With DFT (r2SCAN), we obtain for a (100) slab of SmRh3C [Pm-3m, #221] (top layer Rh2C, then SmRh) a work function of 5.27 eV.
Calculations on Nb3B3C [Cmcm] with DFT (r2SCAN) yield a formation energy of -0.78 eV/atom.
Calculations on a (110) slab of TiVO4 [C2/m, #12] (top layer O, then O and V, from the bulk band edges) with r2SCAN+U yield an electron affinity χ of 4.70 eV.
With hybrid DFT (HSE06), we obtain for La_Ca in huntite (CaMg3(CO3)4) an ε(1+/1-) − Ev of 5.57 eV and an Ec − ε(1+/1-) of 1.46 eV.
Calculations on a (100) slab of MnTiSb2O8 [Cmmm, #65] (top layer 2 O, then MnTiSb2O4) with r2SCAN+U yield a computed band gap at the surface of 0.68 eV.
Calculations on vacancy-mediated C diffusion on the Si sublattice in silicon (Si) (q = 0, unpaired electrons: 2) with hybrid DFT (HSE06) (remark: If the spin changes on the way, to 0 unpaired electrons, the barrier in r2SCAN could be as low as 2.46 eV; If the spin changes on the way, to 0 unpaired electrons, the barrier in HSE06 could be as low as 2.37 eV) yield a 3D migration energy barrier Em of 2.51 eV.
Calculations on the (11-1) surface of Be2Ge2AsP3 [C2] (ending in GeP over BeP, from the bulk band edges) with DFT (r2SCAN) yield an electron affinity χ of 4.45 eV.
With r2SCAN+U on a learned potential's paths, we obtain for O migration by the vacancy mechanism in Sr2CoSbO6 [C2/m] (charge: -2, path: the easiest that leads in all three directions) a migration energy for three-dimensional diffusion of 0.81 eV.
With DFT (r2SCAN), we obtain for a (010) slab of Co3Ga [Pmmn, #59] (top layer half a plane of Co, then CoGa) a sphere-integrated magnetisation of the outermost cobalt atoms of 1.94 Bohr magnetons.
Calculations on neutral Va_Li in LiMg2Tl [Fm-3m, #225] (Li-rich) with DFT (r2SCAN) yield a formation energy E_f of 0.03 eV.
With RPA+ on HSE06's orbitals, we obtain for diffusion of interstitial B in diamond-cubic carbon (q = +1) (remark: In earlier runs, with the minimum in another orientation, r2SCAN's value in the smaller cell differed from the larger cell's by 0.24 eV) an energy barrier for migration in three dimensions of 0.59 eV.
With r2SCAN+rVV10, we obtain for a (101) slab of AgHg2InS4 [I-42m, #121] (top layer half a plane of Ag, then S) a surface energy per unit area of 0.41 J/m2.
With r2SCAN+rVV10 with HSE06 band edges, we obtain for P_Se in beta-gallium selenide (in the growth that favours it most) a defect formation energy of the 0 charge state for EF at the valence band edge of 1.49 eV and a defect formation energy of the -1 charge state for EF at the valence band edge of 1.55 eV.
With DFT (r2SCAN), we obtain for a (001) slab of CdZn4Se5 [I-4m2, #119] (top layer half a plane of Zn, then Se, Zn, Se and Cd, from the bulk band edges) an electron affinity χ of 4.09 eV.
Calculations on a (001) slab of orthorhombic distrontium silicide (top layer Sr, then Si, from the bulk band edges) with hybrid DFT (HSE06) yield an electron affinity χ of 1.71 eV.
With PBE0, we obtain for Ge_Y-Va_Y in cubic yttrium oxide a pair binding energy (isolated defects minus complex) for Ge_Y• + Va_Y′′′ -> (Ge_Y-Va_Y)′′ of 1.29 eV.
Calculations on P_Si in Cu2MgSiSeS3 [Cm, #8] with r2SCAN with HSE06 band edges yield an unpaired-electron count n_unp at a net charge of +1 of 0.00, an unpaired-electron count n_unp at a net charge of 0 of 1, an unpaired-electron count n_unp at a net charge of -1 of 0.00, an unpaired-electron count n_unp at a net charge of -2 of 1 and an unpaired-electron count n_unp at a net charge of -3 of 0.00.
With r2SCAN+rVV10 with HSE06 band edges, we obtain for Va_Ag in silver aluminum telluride (AgAlTe2) [I-42d, #122] an acceptor ionization energy (0/1-) of 0.07 eV and an Ec − ε(0/1-) of 2.05 eV.
Calculations on the (101) surface of Sc2Fe3Si5 [P4/mnc] (ending in ScSi over Si) with DFT (r2SCAN) yield an isotropic surface stress f (tensile positive) of 0.7 N/m.
With hybrid DFT (HSE06), we obtain for a (10-10) slab of La3CrWO6S3 [P63/m, #176] (top layer half a plane of Cr, then S, from the bulk band edges) a VBM depth below vacuum of 5.45 eV.
With DFT (r2SCAN), we obtain for a (100) slab of B1 yttrium monoselenide (top layer YSe, then YSe) an isotropic surface stress f (tensile positive) of 2.5 N/m.
With DFT (r2SCAN), we obtain for a substitutionally disordered alloy of ZnSnxGe1−xP2 (x = 0.125) [I-42d, #122] a cell volume per atom of 20.2 Å3/atom.
With DFT (r2SCAN), we obtain for a (101) slab of MnCo4Al5 [P4/mmm, #123] (top layer CoAl, then CoAl and MnAl) a surface energy per unit area of 2.57 J/m2.
With DFT (r2SCAN), we obtain for a (001) slab of magnesium tetraphosphide (MgP4) [P21/c, #14] (top layer half a plane of Mg, then P, from the bulk band edges) an electron affinity χ of 3.96 eV.